Computed values

Crystal & Space group & System & Theory & Computed VBM–CBM gap [eV] & experimental value \\
\hline
zincblende aluminum arsenide & F-43m, No. 216 & +2% biaxial strain parallel to (111) & GW (G0W0 from PBE) & 1.91 & unstrained AlAs (F-43m): band gap = 2.16 eV (298 K) \\
cubic CLLB & Fm-3m, No. 225 & using the Cs2LiLaCl6 cell parameters & PBE0@PBE & 6.15 & - \\
orthorhombic tellurium tetrafluoride & P212121, No. 19 & - & HSE06@PBE & 5.18 & - \\
cubic Cd2Na & Fd-3m, No. 227 & - & r2SCAN meta-GGA & 0.00 & - \\